{"compound": "tetragonal TiAlN2", "space_group": "I41/amd", "system": "S bound to the N vacancy, S environment Al_3Ti_3N_2", "method": "DFT-r2SCAN", "S LVM energy (lowest of 3 modes, fixed host) [meV]": 48, "second-lowest of the three local vibrational mode energies of S (host atoms fixed) [meV]": 55, "highest of the three localised-mode energies of sulfur (frozen host) [meV]": 60}